Calculated properties

| Compound | Space group | System | Theory | Computed band gap once filled with H [eV] |
|---|---|---|---|---|
| AlBeMnMo2Nb2Si | Fmmm | element: H | r2SCAN meta-GGA | 0.00 |
| Ba2IrO4 | I4/mmm | element: H | r2SCAN meta-GGA | 0.22 |
| N2ScTi | Fd-3m | element: H | r2SCAN meta-GGA | 0.00 |
| Ti3VO6 | R-3 | element: H | r2SCAN meta-GGA | 0.47 |